| Crystal | Space group | Theory | Result |
|---|---|---|---|
| orthorhombic Co1 Hf3 Mn2 | Pmmm | r²SCAN | Drude plasma frequency 3.24 eV; v_F,rms 3.28 ×10⁵ m/s; electrical resistivity times electron MFP 16.7 ×10⁻¹⁶ Ω m²; minimum plasma energy ħω_p 2.80 eV; maximum plasma frequency 3.55 eV; figure of merit ρλ along the optimal transport axis 13.6 ×10⁻¹⁶ Ω m² |
| GaSbO3 | Cc | r²SCAN | first-neighbor distance r(Ga–O) 1.83 Å; first-neighbor distance r(Sb–O) 2.00 Å |
| monoclinic Ag3 Cu1 O6 Rh2 | C2/m | r2SCAN+U | saturation magnetization 0.16 T; spin polarization P at the Fermi energy -91 % |
| Ba3CaPa2O9 | P-3m1 | r2SCAN shifted to the HSE06 gap + spin-orbit coupling | long-wavelength index of refraction 1.92; high-frequency relative permittivity 3.69; index of refraction at 589 nm 1.95; static electronic birefringence 0.012; optical birefringence at 589 nm 0.014; Abbe number V_d 43 |